Computed values

We ran r2SCAN+rVV10 on Ta,N-codoped t-ZrO₂ (P42/nmc) with 3.12% Ta on the cation sublattice and 1.56% N on the anion sublattice (0 GPa, Zr₃₁TaO₆₃N quasirandom supercell, single configuration) (remark: this method missed its lab check) and found that its energy referenced to the polar Pca21 structure is 28.5 meV per formula unit.
When non-polar orthorhombic (Pbcn) HfO2 with Sc on 3.12% of the cation sites and F on 1.56% of the anion sites (stress-free, one quasi-random Hf31ScO63F cell) is calculated with r2SCAN+rVV10 (remark: not checked against measurements), the energy referenced to the polar Pca21 structure is 70.1 meV per formula unit.
When tetragonal P42/nmc HfO₂ with Sc and Ta substituting 12.5% and 12.5% of the cations, respectively (0 GPa, Hf₂₄Sc₄Ta₄O₆₄ quasirandom supercell, single configuration) is calculated with r2SCAN+rVV10 (remark: this method missed its lab check; the tetragonal cell is distorted, and is tetragonal only on average), the energy referenced to the polar Pca21 structure is 67.4 meV per formula unit.
When ZrO₂ with the monoclinic P21/c structure and dual cation substitution by Lu (12.5%) and Ta (12.5%) (0 GPa, Zr₂₄Lu₄Ta₄O₆₄ quasirandom supercell, single configuration) is calculated with HSE06 on r2SCAN+rVV10 geometries (remark: not checked against measurements), the energy referenced to the polar Pca21 structure is -49.2 meV per formula unit.
We ran LDA on monoclinic (P21/c) Hf0.5Zr0.5O2 with Y on 12.5% of the cation sites and Nb on 12.5% of the cation sites (stress-free, one quasi-random Hf12Zr12Y4Nb4O64 cell) (remark: not checked against measurements) and found that its energy referenced to the polar Pca21 structure is -26.8 meV per formula unit.
When Nb,N-codoped t-ZrO₂ (P42/nmc) with 12.5% Nb on the cation sublattice and 6.25% N on the anion sublattice (0 GPa, Zr₂₈Nb₄O₆₀N₄ quasirandom supercell, single configuration) is calculated with r2SCAN (remark: the same calculation in r2SCAN+rVV10 missed its lab check), the energy referenced to the polar Pca21 structure is 22.1 meV per formula unit.
We ran r2SCAN+rVV10 on monoclinic (P21/c) ZrO2 with In on 3.12% of the cation sites and Nb on 3.12% of the cation sites (stress-free, one quasi-random Zr30InNbO64 cell) (remark: not checked against measurements) and found that its energy referenced to the polar Pca21 structure is -31.6 meV per formula unit.
When HfO₂:Y,F (Pbcn, Y cation fraction 6.25%, F anion fraction 3.12%) (0 GPa, Hf₃₀Y₂O₆₂F₂ quasirandom supercell, single configuration) is calculated with HSE06 on r2SCAN+rVV10 geometries (remark: not checked against measurements), the energy referenced to the polar Pca21 structure is 11.2 meV per formula unit.
When antipolar orthorhombic (Pbca) Hf0.5Zr0.5O2 with La on 6.25% of the cation sites, Si on 3.12% of the cation sites and compensating vacancies on 1.56% of the O sites (stress-free, one quasi-random Zr15Hf14La2SiO63 cell) is calculated with HSE06 on r2SCAN+rVV10 geometries (remark: not checked against measurements), the energy referenced to the polar Pca21 structure is 10.9 meV per formula unit.
When t-ZrO₂ (P42/nmc) with 3.12% N on the anion sites and 1.56% compensating O vacancies (per O site) (fully relaxed Zr₃₂O₆₁N₂ supercell) is calculated with r2SCAN+rVV10 (remark: this method missed its lab check), the energy referenced to the polar Pca21 structure is 10.6 meV per formula unit.
We ran LDA on aluminum-doped HfO₂, monoclinic P21/c polymorph, 6.25% cation-site substitution, 1.56% of O sites vacant as compensation (0 GPa, Hf₃₀Al₂O₆₃ quasirandom supercell, single configuration) (remark: not checked against measurements) and found that its energy referenced to the polar Pca21 structure is -46.0 meV per formula unit.
We ran HSE06 on r2SCAN+rVV10 geometries on ZrO₂ + 12.5 at.% Te (cation basis), orthorhombic Pbca, antipolar (0 GPa, Zr₂₈Te₄O₆₄ quasirandom supercell, single configuration) (remark: not checked against measurements) and found that its energy referenced to the polar Pca21 structure is 15.7 meV per formula unit.
When Hf₀.₅Zr₀.₅O₂:Ta,N (Pbcn, Ta cation fraction 6.25%, N anion fraction 3.12%) (0 GPa, Hf₁₅Zr₁₅Ta₂O₆₂N₂ quasirandom supercell, single configuration) is calculated with PBEsol (remark: not checked against measurements), the energy referenced to the polar Pca21 structure is 76.7 meV per formula unit.
When HfO₂ + 12.5 at.% Sn (cation basis), orthorhombic Pbca, antipolar (0 GPa, Hf₂₈Sn₄O₆₄ quasirandom supercell, single configuration) is calculated with HSE06 on r2SCAN+rVV10 geometries (remark: not checked against measurements), the energy referenced to the polar Pca21 structure is -7.8 meV per formula unit.
When ZrO₂ with the monoclinic P21/c structure and dual cation substitution by Y (12.5%) and Nb (12.5%) (0 GPa, Zr₂₄Y₄Nb₄O₆₄ quasirandom supercell, single configuration) is calculated with r2SCAN (remark: not checked against measurements), the energy referenced to the polar Pca21 structure is -30.5 meV per formula unit.
When the tetragonal P42/nmc phase of ZrO₂ with Gd (6.25% of cation sites) and Ce (3.12% of cation sites), charge-balanced by vacancies on 1.56% of the O sublattice (0 GPa, Zr₂₉Gd₂CeO₆₃ quasirandom supercell, single configuration) is calculated with LDA (remark: the same calculation in r2SCAN+rVV10 missed its lab check), the energy referenced to the polar Pca21 structure is -24.9 meV per formula unit.
When monoclinic (P21/c) HfO₂ with Al on 6.25% and Si on 3.12% of cation sites and compensating vacancies on 1.56% of O sites (0 GPa, Hf₂₉Al₂SiO₆₃ quasirandom supercell, single configuration) is calculated with HSE06 on r2SCAN+rVV10 geometries (remark: not checked against measurements), the energy referenced to the polar Pca21 structure is -61.0 meV per formula unit.
When antipolar orthorhombic Pbca ZrO₂ with cation fractions of 6.25% lanthanum and 6.25% tantalum (0 GPa, Zr₂₈La₂Ta₂O₆₄ quasirandom supercell, single configuration) is calculated with PBEsol (remark: not checked against measurements), the energy referenced to the polar Pca21 structure is -11.6 meV per formula unit.
We ran PBEsol on antipolar orthorhombic (Pbca) Hf0.5Zr0.5O2 with Ta on 3.12% of the cation sites and N on 1.56% of the anion sites (stress-free, one quasi-random Zr16Hf15TaO63N cell) (remark: not checked against measurements) and found that its energy referenced to the polar Pca21 structure is -12.4 meV per formula unit.
When Sn-doped antipolar o-HfO₂ (Pbca) with Sn on 6.25% of cation sites and 3.12% of O sites vacant without charge compensation (0 GPa, Hf₃₀Sn₂O₆₂ quasirandom supercell, single configuration) is calculated with r2SCAN+rVV10 (remark: not checked against measurements), the energy referenced to the polar Pca21 structure is -15.0 meV per formula unit.
We ran LDA on Ti-doped t-HfO₂ (P42/nmc, 3.12% Ti on cation sites) (0 GPa, Hf₃₁TiO₆₄ quasirandom supercell, single configuration) (remark: the same calculation in r2SCAN+rVV10 missed its lab check) and found that its energy referenced to the polar Pca21 structure is 62.7 meV per formula unit.
When antipolar orthorhombic (Pbca) Hf0.5Zr0.5O2 with La on 12.5% of the cation sites and Ta on 12.5% of the cation sites (stress-free, one quasi-random Hf12Zr12La4Ta4O64 cell) is calculated with PBEsol (remark: not checked against measurements; the polar phase is strongly distorted), the energy referenced to the polar Pca21 structure is -3.6 meV per formula unit.
We ran r2SCAN on Hf₀.₅Zr₀.₅O₂ with the monoclinic P21/c structure and dual cation substitution by Sc (12.5%) and Nb (12.5%) (0 GPa, Hf₁₂Zr₁₂Sc₄Nb₄O₆₄ quasirandom supercell, single configuration) (remark: not checked against measurements) and found that its energy referenced to the polar Pca21 structure is -55.0 meV per formula unit.
When yttrium-doped tetragonal ZrO₂ (space group P42/nmc) with Y on 6.25% of its cation sites and compensating vacancies on 1.56% of its O sites (0 GPa, Zr₃₀Y₂O₆₃ quasirandom supercell, single configuration) is calculated with PBEsol (remark: the same calculation in r2SCAN+rVV10 missed its lab check), the energy referenced to the polar Pca21 structure is -2.4 meV per formula unit.